Computed values

Within DFT (r2SCAN), ZrPd3Ge2 (Pmc21) is found to have a CIE L* of 74, an a* of 0.00, a CIELAB b* (+ yellow, − blue) of -1 and a CIELAB chroma C* of 1.

Within DFT (r2SCAN), BaPd2Si2 (C2/c) is found to have a CIE L* of 75, an a* of -2, a CIELAB b* (+ yellow, − blue) of 9 and a CIELAB chroma C* of 9.

Within DFT (r2SCAN), Ni2Y3Zn9 (Immm) is found to have a CIE L* of 80, an a* of 3, a CIELAB b* (+ yellow, − blue) of 1 and a CIELAB chroma C* of 3.

Within DFT (r2SCAN), CsCo2S2 (I4/mmm) is found to have a CIE L* of 63, an a* of -12, a CIELAB b* (+ yellow, − blue) of 23 and a CIELAB chroma C* of 26.

Within DFT (r2SCAN), LaMgSn (P6_3/mmc) is found to have a CIE L* of 72, an a* of 4, a CIELAB b* (+ yellow, − blue) of -7 and a CIELAB chroma C* of 8.

Within DFT (r2SCAN), Ga4La2Pd5 (Fmmm) is found to have a CIE L* of 77, an a* of 2, a CIELAB b* (+ yellow, − blue) of 10 and a CIELAB chroma C* of 10.

ordered LaMg0.5Zn1.5Ge2 (P-4m2) was studied in DFT (r2SCAN), where its CIE L* equals 79, its a* equals 0.00, its CIELAB b* (+ yellow, − blue) equals -2 and its CIELAB chroma C* equals 2.

CaLa2Pt9 (R-3m) was studied in DFT (r2SCAN), where its CIE L* equals 80, its a* equals 0.00, its CIELAB b* (+ yellow, − blue) equals 5 and its CIELAB chroma C* equals 5.

Within DFT (r2SCAN), rhombohedral B2Mo is found to have a CIE L* of 74, an a* of 0.00, a CIELAB b* (+ yellow, − blue) of 4 and a CIELAB chroma C* of 4.

Within DFT (r2SCAN), CGaTi2 (R3m) is found to have a CIE L* of 74, an a* of 2, a CIELAB b* (+ yellow, − blue) of 0.00 and a CIELAB chroma C* of 2.

Ag3Y2 (Fdd2) was studied in DFT (r2SCAN), where its CIE L* equals 86, its a* equals -2, its CIELAB b* (+ yellow, − blue) equals 9 and its CIELAB chroma C* equals 9.

La2Rh2Cd (P4/mbm) was studied in DFT (r2SCAN), where its CIE L* equals 80, its a* equals 0.00, its CIELAB b* (+ yellow, − blue) equals 1 and its CIELAB chroma C* equals 1.

HfPt9Zn2 (P4/mmm) was studied in DFT (r2SCAN), where its CIE L* equals 82, its a* equals -3, its CIELAB b* (+ yellow, − blue) equals -6 and its CIELAB chroma C* equals 7.

GeInMg2Rh4 (P4/mmm) was studied in DFT (r2SCAN), where its CIE L* equals 78, its a* equals -3, its CIELAB b* (+ yellow, − blue) equals 6 and its CIELAB chroma C* equals 7.

P2Pd2Y (I4/mmm) was studied in DFT (r2SCAN), where its CIE L* equals 73, its a* equals 0.00, its CIELAB b* (+ yellow, − blue) equals 1 and its CIELAB chroma C* equals 1.

Within DFT (r2SCAN), Pd5SrTe2 (Immm) is found to have a CIE L* of 71, an a* of -2, a CIELAB b* (+ yellow, − blue) of 6 and a CIELAB chroma C* of 6.

Nb3V3B4 (Amm2) was studied in DFT (r2SCAN), where its CIE L* equals 78, its a* equals 1, its CIELAB b* (+ yellow, − blue) equals 3 and its CIELAB chroma C* equals 3.

Cu2GeLaSi (I4mm) was studied in DFT (r2SCAN), where its CIE L* equals 74, its a* equals -1, its CIELAB b* (+ yellow, − blue) equals 0.00 and its CIELAB chroma C* equals 1.

Nb4AuC3 (P63/mmc) was studied in DFT (r2SCAN), where its CIE L* equals 80, its a* equals 1, its CIELAB b* (+ yellow, − blue) equals 5 and its CIELAB chroma C* equals 5.

Within DFT (r2SCAN), Cu2Fe2Pt3 (Cmmm) is found to have a CIE L* of 82, an a* of 1, a CIELAB b* (+ yellow, − blue) of 0.00 and a CIELAB chroma C* of 2.

Co2Hf5PdZr2 (P4/mbm) was studied in DFT (r2SCAN), where its CIE L* equals 78, its a* equals -1, its CIELAB b* (+ yellow, − blue) equals 1 and its CIELAB chroma C* equals 1.

Within DFT (r2SCAN), MoZn6 (Fm-3m) is found to have a CIE L* of 71, an a* of 0.00, a CIELAB b* (+ yellow, − blue) of 0.00 and a CIELAB chroma C* of 0.00.

Within DFT (r2SCAN), BaYPd8B2 (P6/mmm) is found to have a CIE L* of 80, an a* of -3, a CIELAB b* (+ yellow, − blue) of 7 and a CIELAB chroma C* of 8.

Pd3Sc2Sn (P-3m1) was studied in DFT (r2SCAN), where its CIE L* equals 69, its a* equals 5, its CIELAB b* (+ yellow, − blue) equals 9 and its CIELAB chroma C* equals 10.

BaNiRuP2 (I-4m2) was studied in DFT (r2SCAN), where its CIE L* equals 69, its a* equals 5, its CIELAB b* (+ yellow, − blue) equals 5 and its CIELAB chroma C* equals 7.

Ca2Mg2Pd15 (R-3m) was studied in DFT (r2SCAN), where its CIE L* equals 81, its a* equals 1, its CIELAB b* (+ yellow, − blue) equals 6 and its CIELAB chroma C* equals 6.

In3La2Pt4 (Cmce) was studied in DFT (r2SCAN), where its CIE L* equals 76, its a* equals 3, its CIELAB b* (+ yellow, − blue) equals 3 and its CIELAB chroma C* equals 4.

FeGaRh2 (P4/mmm) was studied in DFT (r2SCAN), where its CIE L* equals 80, its a* equals 2, its CIELAB b* (+ yellow, − blue) equals -1 and its CIELAB chroma C* equals 2.

Within DFT (r2SCAN), Al4Ca3Ga2 (C2/m) is found to have a CIE L* of 81, an a* of 0.00, a CIELAB b* (+ yellow, − blue) of 0.00 and a CIELAB chroma C* of 0.00.

Within DFT (r2SCAN), Ga4Pt7Y3 (C2/m) is found to have a CIE L* of 76, an a* of -1, a CIELAB b* (+ yellow, − blue) of 0.00 and a CIELAB chroma C* of 1.

As2Pd7Zn (I4/mmm) was studied in DFT (r2SCAN), where its CIE L* equals 79, its a* equals 3, its CIELAB b* (+ yellow, − blue) equals 1 and its CIELAB chroma C* equals 4.

Within DFT (r2SCAN), NbSc2Zn (P4/mmm) is found to have a CIE L* of 78, an a* of 2, a CIELAB b* (+ yellow, − blue) of 4 and a CIELAB chroma C* of 4.